Computed values

r²SCAN with semicore states run on amorphous form of InGaZnO₄, O atom (bonded to 2 In and 2 Zn at 1.90 to 2.35 Å), pristine, quenched model 8 (remark: such values missed their lab check; a learned potential made the glass) finished: electric quadrupole coupling constant C_Q of the O-17 nucleus = 3.01 MHz